## non-crystalline In–Ga–Zn oxide with [In]:[Ga]:[Zn] = 1:1:4, Zn atom (bonded to 4 O; to 5 O without the defect; 2.46 Å from the defect) at an O vacancy holding one H (charge +1; as H on metal; the missing O was bonded to 2 Ga and 2 Zn; nearest metals Ga at 1.8 Å, Ga at 1.9 Å, Zn at 2.5 Å, Zn at 2.7 Å and Zn at 3.3 Å)
r2SCAN results
remark: such values missed their lab check; a learned potential made the glass; includes a lasting rearrangement of the glass
nuclear quadrupole coupling constant C_Q of ⁶⁷Zn: -13.1 MHz
electric field gradient asymmetry parameter: 0.49

## germanium-doped 2H-MoS2 (P63/mmc) at a doping level of 7.7×10²⁰ atoms/cm³ (2.08% S-site substitution), layered bulk crystal, periodic neutral dopants, pristine r2SCAN+rVV10 cell, no SOC
HSE06 on r²SCAN+rVV10 geometries results
remark: not checked against measurements; the valence band edge is ill-defined
energy shift upon doping of the lowest component of the split valence band maximum: -0.187 eV
spectral weight of the lowest VBM-derived level: 58 %
shift of the second-lowest VBM sublevel (doped − undoped): 0.560 eV
share of the valence-band-edge spectral weight in the second-lowest split level: 39 %